{"compound": "trigonal LaPa2O6", "space_group": "P-3m1", "method": "hybrid DFT (HSE06)", "remark": "the magnetic order is undecided", "max. atomic moment [μB]": 0.72, "magnetic polarization J [T]": 0.09}
{"compound": "tetragonal TbPt2Be2", "space_group": "P4/nmm", "method": "DFT (r2SCAN)", "ΔH_f [eV atom⁻¹]": -0.98}
{"compound": "tetragonal CaMnFeGe2", "space_group": "I-4m2", "method": "DFT (r2SCAN)", "mean formation energy of a set of vacancies [eV]": 1.65}
{"compound": "tetragonal ordered InAs0.5P0.5", "space_group": "P-4m2", "method": "DFT (r2SCAN)", "volume [Å^3/atom]": 27.1}